DFT results

orthorhombic W2RuB (space group Cmcm) | r2SCAN | formation energy from the elements: -0.1 eV per atom
monoclinic NaGaS2 (space group C2/c) | vdW-DF3-opt2 | formation energy from the elements: -1.0 eV per atom
rhombohedral NaAgPb2F6 (space group R3) | r2SCAN+rVV10 | formation energy from the elements: -2.3 eV per atom
tetragonal ordered Mg0.5Zn0.5S (space group I-42d) | r2SCAN | formation energy from the elements: -1.3 eV per atom
cubic Ni9P8 (space group Fm-3m) | PBE | formation energy from the elements: -0.4 eV per atom
orthorhombic aluminum fluoride oxide (space group Pnma) | HSE06 | formation energy from the elements: -3.1 eV per atom
orthorhombic scandium oxide fluoride (space group Pbcm) | HSE06 | formation energy from the elements: -3.9 eV per atom
scheelite-type lithium gadolinium tetrafluoride | r2SCAN | formation energy from the elements: -4.0 eV per atom
monoclinic Pb2MnSiO6 (space group C2/c) | r2SCAN+U | formation energy from the elements: -2.0 eV per atom
trigonal vanadium dioxide fluoride (space group P3_1) | r2SCAN+U | formation energy from the elements: -2.5 eV per atom
tetragonal LiNi2F6 (space group P4_2/mnm) | r2SCAN | formation energy from the elements: -2.4 eV per atom
PrNiTeO6 (space group P-31c) | r2SCAN | formation energy from the elements: -1.9 eV per atom
Cu2Cd Laves phase (space group P6_3/mmc) | r2SCAN | formation energy from the elements: 0.0 eV per atom [experiment: Cu2Cd (MgZn2 type (C14), P63/mmc): formation enthalpy -6.4 kJ/mol, or -0.022 eV/atom (298 K)]
Co2Ni2B (space group Ibam) | r2SCAN | formation energy from the elements: 0.0 eV per atom
monoclinic AgAlCl5 (space group C2/m) | r2SCAN+rVV10 | formation energy from the elements: -1.3 eV per atom
tetragonal BaSnP (space group P4/nmm) | r2SCAN+rVV10 | formation energy from the elements: -0.9 eV per atom